- Sc3BC3 (space group Cmcm): r²SCAN reflectance (450 nm) 31 %, reflectance (550 nm) 32 %, reflectance (633 nm) 36 %, reflectance (650 nm) 37 %
- IrRh2HfB (space group P4/mmm): r²SCAN absorption of a small sphere in water (400 to 700 nm) 7.0 μm²/μm³, absorption of a small sphere in water (700 to 1350 nm) 4.2 μm²/μm³
- ThRb2CsBr8 (space group P2/m): r²SCAN+rVV10 formation energy -1.85 eV per atom
- NiZnAs2O7 (space group P21/c): r²SCAN+U net magnetic moment 0.00 μB per atom
- C12H34Cl2N4O2P2Pt (space group P-1): r²SCAN+rVV10 volume 9.2 Å³ per atom
- NaAl(SeO4)2 (space group C2/m): r²SCAN elastic constant (C46) -12.4 GPa
- NbTa (space group Cmmm): r²SCAN unscreened plasma energy of free electrons 8.67 eV, least unscreened plasma energy over polarisations 8.56 eV, lowest plasmon 10.06 eV, plasmonic quality −ε1/ε2 at 633 nm 0.24, sunlight absorbed by an opaque piece 32 %, daylight through a 10 nm film 33 %
- scheelite-type RuCsO4 (space group I41/a): r²SCAN net magnetic moment 0.00 μB per atom
- Pd2Ru2La3Ge4 (space group Immm): r²SCAN nearest neighbours (Ru–Ge) 2.44 Å, nearest neighbours (Ge–Ge) 2.49 Å, nearest neighbours (Pd–Ge) 2.50 Å, nearest neighbours (La–Ru) 3.23 Å, nearest neighbours (La–Pd) 3.27 Å
- Mn5CrV4 (space group P4/mmm): r²SCAN (remark: metallic, and in good metals electrons carry most of the heat) bulk over shear modulus 1.18, longitudinal sound speed 5.48 km/s, transverse sound speed 3.46 km/s, mean sound speed 3.81 km/s, Debye temperature 476 K, minimum lattice thermal conductivity 1.2 W/(m K)
- Bi4Ti3Sr (space group Fmmm): r²SCAN+rVV10 volume 24.9 Å³ per atom
- CsRb2K3Cl6 (space group C2/m): r²SCAN+rVV10 electrons per atom (filled shells, Cl 3p) 5.8, band centre from the valence band top (filled shells, Cl 3p) -0.38 eV
- Ag2I2Cl5 (space group C2/m): r²SCAN+rVV10 permittivity at 633 nm (ε1) 5.8, permittivity at 633 nm (ε2) 3.1
- InAgSeS (space group Cc): r²SCAN with spin–orbit coupling r2SCAN gap with the coupling 0.64 eV
- EuRaBr4 (space group C2/c): r²SCAN+rVV10 net magnetic moment 1.17 μB per atom
- EuK2IO6 (space group Fm-3m): r²SCAN shifted to the HSE06 gap onset of direct absorption at 10 per μm 3.08 eV, direct absorption at 589 nm 0.00 per μm, efficiency of an ideal solar cell 0.5 μm thick by direct absorption 4.2 %
- Pt2La (space group P6/mmm): r²SCAN formation energy -1.09 eV per atom
- C18H30CoN8O10 (space group P-1): r²SCAN+rVV10 shear modulus 7.2 GPa, Young's modulus 19.2 GPa, Poisson ratio 0.33, density 1.66 g/cm³, hydrostatic bulk modulus 17.5 GPa, universal anisotropy index 3.6
- MnLiCs2Br6 (space group P-3m1): r²SCAN+U+rVV10 field gradient's asymmetry (Mn) 0.00, quadrupole coupling size (Mn) 0.872 MHz, highest NQR line (Mn) 0.262 MHz, field gradient Vzz (Br) 26.2 ×10²¹ V/m², field gradient's asymmetry (Br) 0.18, quadrupole coupling size (Br) 195 MHz
- FeCaGe2 (space group P21/m): r²SCAN net magnetic moment 0.00 μB per atom
- RhBaF5 (space group P212121): r²SCAN elastic constant (C44) 23.4 GPa, elastic constant (C55) 20.6 GPa, elastic constant (C66) 32.7 GPa
- ZrInS2 (space group R3m): r²SCAN unscreened plasma energy of free electrons 3.68 eV, least unscreened plasma energy over polarisations 1.68 eV, lowest plasmon 1.89 eV, width of clear window above plasmon 0.00 eV, sunlight absorbed by an opaque piece 55 %, daylight through a 10 nm film 64 %
- C22H18Br2N2O8 (space group C2/m): r²SCAN+rVV10 mean Bader charge (C) 0.32 e, mean Bader charge (H) 0.30 e, mean Bader charge (O) -1.26 e, mean Bader charge (N) -1.20 e, mean Bader charge (Br) -0.08 e
- VTeSe4 (space group C2/m): r²SCAN+rVV10 site moments (V) 1.51 μB